Calculated properties

* nickel (Fm-3m), I_i defect, ferromagnetic, another low site, I takes a site of Ni and pushes that atom out, I next to 13 Ni, host Ni displaced off the lattice sites, 0.00 Å from the nearest ideal Ni site: RPBE (remark: rough, from a coarse k-mesh) defect relaxation volume 32.6 Å3
* originally bare (1-102) face of alpha-Al2O3 after uptake of 6.6 HBr molecules per square nanometer, 1.22 nm² cell: r2SCAN+rVV10 (remark: a rebuilt layer, which a real surface needn't reach; from a provisional projection) mean ICOHP of the intact O–Al back bonds before modification, for surface O bonded to 1 H of the added atoms -5.41 eV, mean ICOHP of the intact O–Al back bonds after modification, for surface O bonded to 1 added H -4.16 eV
* wurtzite aluminum nitride, Ni_i defect, charge +1, 1 unpaired electron, no free-carrier scattering, 1e20 defects/cm³, averaged over directions: HSE06 (partly with r2SCAN force constants) + T-matrix and Boltzmann transport (remark: the same calculation in r2SCAN missed its lab check on dopants that give free carriers; the defect's scattering is probably a little low; leaves out scattering by the defect's spin or reorientation) phonon thermal conductivity at 200 K 154 W/(m K), phonon thermal conductivity at 400 K 94.3 W/(m K), phonon thermal conductivity at 600 K 69.9 W/(m K)
* hydroxylated monoclinic HfO2(-111) with terminal and bridging OH densities of 2.3 and 2.3 nm⁻² respectively, band of the Hf-O stretch of OH bonded to Hf (one mode per cell) at the reacting site before the step O-H* + O-Hf(OH)3* → (O)2Hf(OH)2* + H2O (earlier: HfCl4 binds at O-H and loses Cl as HCl, then H2O replaces the grafted group's Cl with OH, releasing HCl (three times)), 1.3 nm² cell: DFT (PBEsol) (remark: not checked against measurements) I_IR per cell (E ⊥ surface) 0.5 km/mol